Computed values

When Zn₂GeAs₄ (space group Pnma, #62) (for T = 300 K) is calculated with r²SCAN, the third-order force as a percentage of the second-order force for classical thermal displacements is 18, the Γ_4ph as a percentage of Γ_total for heat-carrying phonons is 7 and the percentage of lattice thermal conductivity from wave-like tunnelling is 4. When SrInAlTe₄ (space group P4/nbm, #125) (for T = 300 K) is calculated with r2SCAN+rVV10, the third-order force as a percentage of the second-order force for classical thermal displacements is 19, the Γ_4ph as a percentage of Γ_total for heat-carrying phonons is 8 and the percentage of lattice thermal conductivity from wave-like tunnelling is 4. When NiIr2F9 (space group P321) (at 300 K) is calculated with r2SCAN+U, the third-order force as a percentage of the second-order force for classical thermal displacements is 17, the Γ_4ph as a percentage of Γ_total for heat-carrying phonons is 14 and the percentage of lattice thermal conductivity from wave-like tunnelling is 12. We ran r2SCAN+U on inverse spinel NiFe₂O₄ (space group Imma, #74) (for T = 300 K) and found that its third-order force as a percentage of the second-order force for classical thermal displacements is 18, its Γ_4ph as a percentage of Γ_total for heat-carrying phonons is 4 and its percentage of lattice thermal conductivity from wave-like tunnelling is 2. When Sr₆N₂Te₃ (space group I4/mmm, #139) (for T = 300 K) is calculated with r2SCAN+rVV10, the third-order force as a percentage of the second-order force for classical thermal displacements is 18, the Γ_4ph as a percentage of Γ_total for heat-carrying phonons is 11 and the percentage of lattice thermal conductivity from wave-like tunnelling is 7. When orthorhombic SiP₂ (space group Pnma, #62) (for T = 300 K) is calculated with r2SCAN+rVV10, the third-order force as a percentage of the second-order force for classical thermal displacements is 14, the Γ_4ph as a percentage of Γ_total for heat-carrying phonons is 7 and the percentage of lattice thermal conductivity from wave-like tunnelling is 0.00. When CsPdF3 (space group Pm-3m) (at 300 K) is calculated with r²SCAN, the third-order force as a percentage of the second-order force for classical thermal displacements is 29, the Γ_4ph as a percentage of Γ_total for heat-carrying phonons is 10 and the percentage of lattice thermal conductivity from wave-like tunnelling is 6. We ran r²SCAN on ZnSnAsP (space group Cc) (at 300 K) and found that its third-order force as a percentage of the second-order force for classical thermal displacements is 17, its Γ_4ph as a percentage of Γ_total for heat-carrying phonons is 9 and its percentage of lattice thermal conductivity from wave-like tunnelling is 0.00.